{"compound": "Ag2TeCl6", "space_group": "R-3", "method": "r2SCAN+D3(BJ)", "lowest zone-center optical phonon frequency (negative if imaginary) [cm⁻¹]": 21.15}